crystal & symmetry & case & method & remark & result \\
\hline
bare Cu(111) & - & reaction Ti(NMe2)4 → Ti(NMe2)3* + NMe2* (Ti(NMe2)4 = tetrakis(dimethylamido)titanium), 0.88 nm² cell & rev-vdW-DF2//r²SCAN+rVV10 & not checked against measurements & ΔE_rxn (separated reactants → adsorbed products, surface annealed) -0.81 eV \\
Cl⁻ formation from gas-phase PCl3⁻ by neutral loss of PCl2 & - & - & ωB97M-V//ωB97X-D3(BJ) & not checked against measurements & dissociation energy D_0 0.98 eV \\
β-silicon nitride & No. 176 & substitutional carbon impurity at the nitrogen site, 2c (on the threefold axis) N site, charge -1, no free-carrier scattering, 1e20 defects/cm³ & PBEsol (partly with r²SCAN force constants) + T-matrix and Boltzmann transport & the same calculation in r2SCAN missed its lab check on dopants that give free carriers; the change in the bonds probably reaches beyond the atoms calculated; this method makes the pure crystal's conductivity far too high & average defect scattering rate of 2 THz phonons from mass contrast alone 0.00077 ns⁻¹; average defect scattering rate of 3 THz phonons from mass contrast alone 0.0047 ns⁻¹; average defect scattering rate of 4 THz phonons from mass contrast alone 0.0097 ns⁻¹; average defect scattering rate of 6 THz phonons from mass contrast alone 0.071 ns⁻¹; average defect scattering rate of 8 THz phonons from mass contrast alone 0.39 ns⁻¹; average defect scattering rate of 12 THz phonons from mass contrast alone 3.9 ns⁻¹ \\
amorphous SiO2 with 4.1 OH/nm² & - & reaction O-H* + ZrCp(NMe2)3 → O-Zr(NMe2)3* + CpH (ZrCp(NMe2)3 = (cyclopentadienyl)tris(dimethylamido)zirconium), 1.45 nm² cell & HSE06-D3(BJ)//r²SCAN+rVV10 & not checked against measurements; includes a surface proton's move; one patch of a glass that a learned potential made; the slab has a lower form & reaction energy from the separated reactants to the adsorbed products -1.12 eV; reaction energy including product desorption, relative to the separated reactants -0.74 eV; byproduct desorption energy, E_des 0.38 eV \\
reaction C2F5CN(g) + e⁻ → CF2CF2CN⁺(g) + F(g) + 2e⁻ & - & parent molecule: pentafluoropropionitrile & PBE0-D3(BJ)//ωB97X-D3(BJ) & - & thermodynamic threshold energy at 0 K 14.60 eV \\
gas-phase protolysis Cu(acac)2 + HI → Cu(acac)I + Hacac & - & Hacac: acetylacetone (enol), acac: acetylacetonate & ωB97X-D3(BJ) & - & new Cu–I bond length in the first product 2.40 Å; Mayer bond order between the newly bonded Cu and I atoms in the first product 1.16; Hirshfeld atomic charge of copper in product 1 0.54 e; r_H–O (new bond in product 2) 1.01 Å; Mayer bond order of the new H-O bond in the second product 0.86 \\
unsupported 6-cation-layer (001) slab cleaved from ferroelectric o-Hf0.5Zr0.5O2 (Pca21) & - & polar axis c, Hf and Zr in alternate planes, 1×2 cell, with 2 × (OH⁻ added on the positive face and H⁺ added on the negative face), doped with 2 Y for Hf and 1 O vacancy per 53 Å² cell, dopants in the outermost cation layer at the polarization's negative face & r²SCAN on r²SCAN+rVV10 geometries & not checked against measurements & E_sol vs. Y2O3 (bixbyite, consumed) and HfO2 (monoclinic, released) -0.353 eV per Y \\
AbC AcB-stacked antiparallel bilayer PtSe2 & - & under a vertical pressure of 4 GPa, sites lettered from the bottom, anions in capitals & optB86b-vdW & not checked against measurements & potential step (top vacuum minus bottom vacuum) 121.6 mV; in-plane rigid-layer mode frequency 26.3 cm^-1; ω_LBM (rigid layers) 45.6 cm^-1; ⟨φ⟩_top − ⟨φ⟩_bottom (layer averages of the electrostatic potential at the atoms) 104.5 mV \\
diamond cubic silicon & - & interstitial boron, with the pure elements as reservoirs & r²SCAN with HSE06 band edges & a lower state may be missing; the guest may have taken a host atom's site; not checked against measurements & formation energy with the Fermi level at midgap 3.48 eV; defect charge state q (EF at midgap) 1 e \\
one Cu atom on free-standing monolayer 1H-WS2 with a vacancy of one W and three of its S neighbours (cut from the upper face) & - & where it lands from above, in a periodic sheet of 77 atoms & HSE06+rVV10 on r²SCAN+rVV10 geometries & - & HOMO energy referenced to vacuum at the atom-bearing face -5.91 eV; bottom empty electronic level, measured from the vacuum level on the side where the atom sits -5.21 eV \\
clean Si-Co-Si trilayer-terminated CoSi2(111) & - & Si atom (bonded to 2 H and 2 N, and to Co of the surface) of intact adsorbed SiH2(NEt2)2, coverage 0.91 per nm² & r²SCAN ΔSCF on r²SCAN+rVV10 geometries & not checked against measurements; partly dissociated, with a bond stretched by over 18%; at best metastable, as a reacted form is lower & core-level Si 2p3/2 binding-energy shift (relative to Si bonded to 2 H and 2 N in gaseous SiH2(NEt2)2, after adding the adsorbate-free surface's work function) -0.97 eV; initial-state part of the Si 2p3/2 shift (relative to Si bonded to 2 H and 2 N in gaseous SiH2(NEt2)2, after adding the adsorbate-free surface's work function) 1.63 eV; final-state (screening) part of the Si 2p3/2 shift (relative to Si bonded to 2 H and 2 N in gaseous SiH2(NEt2)2, after adding the adsorbate-free surface's work function) -2.60 eV \\
a-In-Ga-O (cation ratio In:Ga = 3:1) & - & O atom (bonded to 3 In; 2.95 Å from the defect) at an O vacancy (charge +2; the missing O was bonded to 3 In; nearest metals In at 2.3 Å, In at 2.4 Å, In at 2.5 Å, In at 2.8 Å and Ga at 3.7 Å) & HSE06 on r²SCAN geometries & such values missed their lab check; a learned potential made the glass & nuclear quadrupole coupling constant C_Q of ¹⁷O 3.79 MHz \\
gaseous CoF⁺ & - & quartet, cation of: cobalt monofluoride & ωB97X-D3(BJ) & - & Co–F distance 1.688 Å \\
Y2Au2Sn & No. 136 & r2SCAN structure & r²SCAN + Boltzmann transport with a constant relaxation time & this method missed its lab check on Hall coefficients for a constant mean free path; so anisotropic that a polycrystal's value can lie far from the mean & initial slope dρ_H/dB of the ordinary Hall resistivity for B ∥ a at 295 K (negative if electron-like) -2.95 ×10⁻¹⁰ m³/C; ordinary weak-field Hall coefficient at 295 K with the field along the c axis (negative for electron-like carriers) 3.66 ×10⁻¹⁰ m³/C; ordinary RH at 295 K (low-field limit, directional average, negative if electron-like) -0.745 ×10⁻¹⁰ m³/C \\
SiCl(CH3)3 on Co(0001) & - & - & detailed balance with unit sticking on optB88-vdW//rev-vdW-DF2 & the same calculation in rev-vdW-DF2 missed its lab check on binding energies & log10 of the desorption rate constant in s⁻¹ at 200 °C 9.5; log10 of the desorption rate constant in s⁻¹ at 300 °C 10.6; log10 of the desorption rate constant in s⁻¹ at 400 °C 11.3 \\
bare RuAl(110) & - & Hf atom (bonded to 3 N and C, and to Ru and Al of the surface) of intact adsorbed HfCp(NMe2)3, coverage 1.00 per nm² & r²SCAN on r²SCAN+rVV10 geometries & partly dissociated, with a bond stretched by over 18%; at best metastable, as a reacted form is lower & ground-state q_Bader(Hf) 2.14 e; q_Bader(Hf) with the core hole (hole charge included) 1.91 e; change in adsorbate Bader electron population from the ground state to the core-hole state (overestimates electron transfer) 0.99 \\
gaseous Nb(CH3)I4 & - & - & ωB97X-D3(BJ) & - & dipole moment μ 0.68 D \\
the product complex of the gas-phase protolysis Cu(Me-amd) + CH3OH → Cu(CH3O) + HMe-amd & - & singlet; HMe-amd: N,N'-dimethylacetamidine, Me-amd: N,N'-dimethylacetamidinate & r²SCAN-D4//ωB97X-D3(BJ) & not checked against measurements & enthalpy relative to the separated reactants at 298 K -166.4 kJ/mol \\
(10-14) NiCl2 & - & reaction Ni(CO)* + 2 Cl* → Ni vacancy + NiCl2(CO)(g) at a top Ni atom (originally bonded to 5 Cl), 1.44 nm² cell & HSE06-D3(BJ)//r²SCAN+rVV10 & not checked against measurements; another spin state is close in energy & desorption energy of the etching product 3.26 eV \\
gaseous AlH2(NH3) & - & name: amminedihydridoaluminium & ωB97M-V without VV10//ωB97X-D3(BJ) & not checked against measurements & mean static electronic polarizability ⟨α⟩ 9.39 Å3 \\
interstitial O in amorphous InGaZnO4 of low density (5.53 g/cm³) & - & at a site where it rests at charge 0 as a peroxide ion, with O bonded to Ga at 1.87 Å, Zn at 1.95 Å, and O bonded to Zn at 1.96 Å, Zn at 2.19 Å & HSE06 (relaxed in HSE06) & a learned potential made the glass; not checked against measurements, and a related check on crystals missed; the RPA puts such levels lower in energy; one site in one model; includes a lasting rearrangement of the glass; the glass itself moved as HSE06 relaxed it & (0/2-) level's depth below the conduction band minimum 1.09 eV \\
amorphous HfO2 between W(110) electrodes & - & mean line of the regular Hf atoms 3 to 5.5 Å from the metal in the amorphous HfO2 in a stack & LAK ΔSCF on r²SCAN geometries & one small model of the interface; the stack has a lower, rebuilt form; the oxide's binding energies are probably too high & Hf 4f core-level shift relative to the free HfF4 molecule (solid BE from EF, molecular BE from E_vac) -8.34 eV \\
monoclinic (P21/c) HfO2 & - & stress-free & r²SCAN+rVV10 & - & effective coordination number of Hf 6.7; average bond distance of Hf to its bonded neighbors 2.126 Å; effective coordination number of O 3.5; average bond distance of O to its bonded neighbors 2.127 Å \\
Σ7 (111) twist grain boundary in fcc Ir & - & - & r²SCAN & not checked against measurements & work of separation per unit area 4.19 J/m^2 \\
a free-standing (001) film of 6 cation layers cut from polar orthorhombic (Pca21) ZrO2 & - & polar axis c, with 2 × (O replaced by 2 F) on each face per 27 Å² cell, faces named by its polarization as cut & r²SCAN+rVV10 & not checked against measurements; the film left that phase as it relaxed, and what it became depends on the search & average bond length of 2-fold coordinated F at the positive polar surface 2.12 Å; avg. Bader charge of F (CN = 2, +P surface) -0.75 e; average bond length of 3-fold coordinated O at the positive polar surface 2.08 Å; avg. Bader charge of O (CN = 3, +P surface) -1.29 e \\
interstitial O in amorphous In-Ga oxide (In:Ga = 1:1) & - & at a site where it rests at charge 0 as a peroxide ion, with O bonded to Ga at 1.92 Å, Ga at 2.08 Å, In at 2.56 Å, and O bonded to Ga at 2.07 Å, In at 2.12 Å & HISS & a learned potential made the glass; not checked against measurements, and a related check on crystals missed; a single hole may be bound too weakly; one site in one model & effective correlation energy U_eff -0.40 eV \\
Mo (110), bare & - & reaction InCp → In* + C5H5* (InCp = (cyclopentadienyl)indium), 1.12 nm² cell & optB88-vdW//r²SCAN+rVV10 & r2SCAN+rVV10 missed its lab check on barriers; a higher saddle may lie on the way; the adsorbed molecule has a nearly broken bond & ETS − EIS, with the adsorbed state as initial state (IS) 0.02 eV \\
the reaction SiHCl2* → SiCl2* + H* on Ru/Si-terminated CsCl-type RuSi(110) & - & - & rev-vdW-DF2 & this method missed its lab check & forward activation barrier from the adsorbed reactant 0.44 eV \\
otherwise H-saturated Si(001)(2×1) & - & reaction Si3H8(g) → SiH(SiH3)2* + H* (dissociative adsorption) at the two atoms of one dimer (bare Ge and bare Ge), 2.36 nm² cell & r²SCAN+rVV10 & not checked against measurements & adsorption energy before reaction (negative if bound) -0.53 eV; energy change on going from the separated reactants to the product -2.11 eV \\
Ru (0001), bare & - & reaction HfCp(NMe2)3 → C11H22HfN3* + H* (by C-H scission; HfCp(NMe2)3 = (cyclopentadienyl)tris(dimethylamido)hafnium) at a full inhibitor layer of iodoethane (bound by EtI → C2H4* + I* + ½ H2; 2.5 per nm²), 1.57 nm² cell & r²SCAN+rVV10 & an unconfirmed saddle & Bader charge of the reacting Ru atom at the transition state 0.04 e; Bader charge of the reacting C atom at the transition state 0.66 e; Bader charge of the reacting H atom at the transition state -0.23 e \\
a-In-Ga-O (cation ratio In:Ga = 1:5) & - & O atom (bonded to 3 Ga at 1.87 to 1.98 Å) (the higher in coupling of 2 such), defect-free, quenched sample 1 & r²SCAN & such values missed their lab check; a learned potential made the glass & nuclear quadrupole coupling constant C_Q of ¹⁷O 7.10 MHz; asymmetry parameter η of the electric field gradient tensor 0.17 \\
a-Ga-Zn-O (cation ratio Ga:Zn = 1:5) & - & O atom (bonded to 1 Ga and 3 Zn at 1.91 to 2.08 Å), defect-free, quenched sample 1 & HSE06 on r²SCAN geometries & such values missed their lab check; a learned potential made the glass & nuclear quadrupole coupling constant C_Q of ¹⁷O 2.15 MHz \\